According to PBEsol, the (010) face of Al2Cu (P21/m, No. 11) (8.4 Å thick film) has an E_vac − E_F of 4.28 eV.